compound, case, functional, remark, "activation energy for permeation, from the gas phase to the top of the easiest path through the glass [eV]", "E_TS − E_min for diffusion (TS: highest point of the easiest path through the glass, min: lowest-energy site) [eV]"
SiO2 in a low-density amorphous state, "one He atom, at one supercell's bottleneck, ringed by 9 Si and 9 O atoms and centred 2.69 Å from the nearest atom of the empty host, with a closest He–O contact of 2.71 Å", PBE0-D3(BJ) on r2SCAN+rVV10 geometries, not checked against measurements; the glass is a bond-switching model, -0.02, 0.03